Calculated properties

| crystal | space group | case | functional | remark | result |
|---|---|---|---|---|---|
| HgAl$_2$Se$_2$ | C2/m, monoclinic | - | LDA | - | mean atomic volume 25.3 A^3/atom |
| Fr$_3$Bi | Fm$\bar{3}$m, cubic | (110) face, 6.6 Å film | r2SCAN | - | VBM depth below vacuum 1.92 eV |
| Ti$_2$Ge | I4/mcm, tetragonal | (101) face, 15.6 Å film | WC | doubtful: it includes the strain energy of another functional's geometry | surface energy σ 2.03 J/m² |
| LaFeCN | P4/nmm | Co substituting for Fe, 1 in 8 | r2SCAN | doubtful: the cells may be in different spin or electronic states, so their differences needn't come from the stated change | substitution energy E$_{sub}$ -0.60 eV |
| Bi4Ge3O12 | I-43d | Mg substituting for Ge, 1 in 6 | r2SCAN | - | lattice parameter a 10.52 Å; doped-site bond distance d$_{avg}$, averaged over the 4 nearest neighbours 1.952 Å; relative variation of the volume per atom -0.718 % |
| NbPd$_2$Al$_3$ | P4/mmm, tetragonal | (101) face, 11.3 Å film | LDA | doubtful: it includes the strain energy of another functional's geometry | surface energy σ 2.19 J/m² |
| BaAu$_3$Bi$_3$ | P6$_3$/m, hexagonal | (0001) face, 4.8 Å film | HSE06 | - | E$_{vac}$ − E$_F$ 2.72 eV |
| La5FeAg2 | Pbam | (010) surface, 18.3 Å film | PBEsol+DMFT | - | largest persistent d-electron local moment in the paramagnet 0.187 μB; maximum instantaneous local moment of a d shell 1.742 μB; quasiparticle mass enhancement factor m*/m$_b$ 1.034 |